Task: estimate the HSE06 hybrid DFT result for a complex of an O vacancy defect and substitutional Ga on the Al site in α-alumina in R-3c, rhombohedral (charge +1, spin 1/2, about C1 symmetry, nucleus: Al with 5 O at 1.78 to 1.96 Å, 2.88 Å from the atom with the most spin) (remark: this charge is never the stable one; the isotropic part lacks core polarization).
Answer: ²⁷Al isotropic hyperfine coupling constant 13.5 MHz and ²⁷Al anisotropic hyperfine constant b (A∥ = a + 2b) 4.03 MHz

Q: What does binary-encounter-Bethe (BEB) theory on G0W0 levels//ωB97X-D3(BJ) give for gaseous SnEt3 (name: triethyltin) (remark: not checked against measurements)?
A: The total electron impact ionisation cross-section at 50 eV is 22.9 Å², the total electron impact ionisation cross-section at 70 eV is 23.5 Å², the total electron impact ionisation cross-section at 100 eV is 22.3 Å², the total electron impact ionisation cross-section at 200 eV is 17.1 Å², the total electron impact ionisation cross-section at 500 eV is 9.74 Å² and the total electron impact ionisation cross-section at 1000 eV is 5.83 Å².

Task: estimate the HSE06 hybrid DFT result for F substitutional at the Te site of freestanding single-layer 2H-MoTe2 (remark: may be a broken-symmetry spin state; such sites, shapes and spins missed their lab check).
Answer: total spin moment, charge state -2 1 Bohr magnetons

Task: estimate the r2SCAN ΔSCF on r2SCAN+rVV10 geometries result for a Cl atom (in Cl2MoO; bonded to Mo) of the adsorbed product of the step MoO2Cl2 → MoOCl2* + O* on clean Ir(111) surface (coverage 0.98 × 10¹⁴ cm⁻²) (remark: not checked against measurements; the product may have lower forms).
Answer: BE(Cl 2p3/2) + Φ(adsorbate-free surface) − BE(Cl 2p3/2, Cl bonded to Mo in MoO2Cl2 gas) -2.81 eV, Cl 2p3/2 BE shift, initial-state part (adsorbate-free surface WF added, reference: Cl bonded to Mo in gas-phase MoO2Cl2) -0.23 eV and electronic relaxation part of the work-function-corrected chlorine 2p3/2 XPS shift vs. Cl attached to Mo in MoO2Cl2 vapour (Φ of the adsorbate-free surface added) -2.58 eV